Simulation summary

PET-OMat-S (machine-learned potential) gives cubic ordered Mg0.75Zn0.25Se in No. 221 a formation enthalpy of -1.02 eV per atom.
GGA-PBEsol predicts that tetragonal Ti5C2N3 in No. 139 has a formation enthalpy of -1.57 eV per atom.
SevenNet-l3i5 (machine-learned potential) predicts that tetragonal LaNi2P2 in No. 139 has a formation enthalpy of -1.02 eV per atom.
GGA-PBE gives In3NAs2 in P3m1 (remark: doubtful: it includes the strain energy of another functional's geometry) a formation enthalpy of 0.09 eV per atom.
PBE+D3(BJ) predicts that a 2D sheet of monoclinic TaPtS3Se in No. 6 (1 ML) has a formation enthalpy of -0.57 eV per atom.
DFT-LDA predicts that tetragonal Ba6PbSnO2 in No. 123 has a formation enthalpy of -1.56 eV per atom.
GGA-PBE gives SiC in P63/mmc a formation enthalpy of 0.54 eV per atom. Experimentally, SiC (3C, F-43m) has a formation enthalpy of -62.7 kJ/mol (298 K).
DFT-LDA predicts that orthorhombic CdAlInO4 in No. 74 has a formation enthalpy of -2.38 eV per atom.